Q: What does dielectric-dependent range-separated hybrid r²SCAN give for an adsorbed Ti atom on free-standing monolayer 2H-MoS2 under 2% biaxial compressive strain?
A: The most stable charge with Fermi level in mid gap is 1 e, the highest stable charge is 2 e and the lowest stable charge is -1 e.

Q: What does r²SCAN+rVV10 give for Fe substitutional at the Hf site of freestanding single-layer 1T-HfSe2?
A: The most stable charge with Fermi level in mid gap is -1 e.

Q: What does r²SCAN+rVV10 give for an adatom of N on free-standing monolayer MoSi2N4?
A: The most stable charge with Fermi level in mid gap is -1 e.

Task: estimate the dielectric-dependent range-separated hybrid r²SCAN result for substitutional Cr on the Mo site with an adjacent H adatom in freestanding single-layer 2H-MoTe2.
Answer: most stable charge with Fermi level in mid gap 0.00 e, highest stable charge 1 e and lowest stable charge -1 e

Task: estimate the HSE result for Te replacing one S atom in an isolated Janus WSSe monolayer of 2H type.
Answer: most stable charge with Fermi level in mid gap 0.00 e and only stable charge 0.00 e

Task: estimate the dielectric-dependent range-separated hybrid r²SCAN result for the Te_Se–V_Se complex with the vacancy across the layer in free-standing monolayer 2H-WSe2.
Answer: most stable charge with Fermi level in mid gap 0.00 e, highest stable charge 0.00 e and lowest stable charge -1 e

Q: What does dielectric-dependent range-separated hybrid r²SCAN give for Au adatom on a freestanding WSi2N4 monolayer (remark: a charge is only barely stable)?
A: The most stable charge with Fermi level in mid gap is -1 e, the highest stable charge is 1 e and the lowest stable charge is -1 e.

Q: What does HSE give for Ti on W's site in free-standing monolayer WS2 (2H) under 2% biaxial tension (remark: a charge is only barely stable)?
A: The most stable charge with Fermi level in mid gap is -1 e, the highest stable charge is 0.00 e and the lowest stable charge is -2 e.

Task: estimate the dielectric-dependent range-separated hybrid r²SCAN result for Cl on N's site beside Cl on N's site in free-standing monolayer h-BN (remark: a charge is only barely stable).
Answer: most stable charge with Fermi level in mid gap 0.00 e, highest stable charge 2 e and lowest stable charge -2 e

Q: What does HSE give for OH on S's site in free-standing monolayer PdS2 (pentagonal)?
A: The most stable charge with Fermi level in mid gap is 0.00 e, the highest stable charge is 1 e and the lowest stable charge is -1 e.

Task: estimate the rev-vdW-DF2 result for substitutional NO on the S site in freestanding single-layer 1T-SnS2 (remark: a further charge may be stable).
Answer: most stable charge with Fermi level in mid gap 0.00 e

Task: estimate the rev-vdW-DF2 result for OH on Sb's site in free-standing monolayer antimonene (buckled honeycomb).
Answer: most stable charge with Fermi level in mid gap 0.00 e

Q: What does rev-vdW-DF2 give for F on As's site in free-standing monolayer arsenene (buckled honeycomb)?
A: The most stable charge with Fermi level in mid gap is 0.00 e.